{"formula": "chalcopyrite copper aluminum ditelluride", "xc": "PBEsol, with HSE06's band energies", "p-type weighted mobility [cm2/V·s]": 120, "hole mobility perpendicular to the c axis in a tetragonal, trigonal or hexagonal crystal [cm2/V·s]": 300}
{"formula": "1T-platinum disulfide", "xc": "PBEsol, with HSE06's band energies", "p-type weighted mobility [cm2/V·s]": 150, "hole mobility perpendicular to the c axis in a tetragonal, trigonal or hexagonal crystal [cm2/V·s]": 300}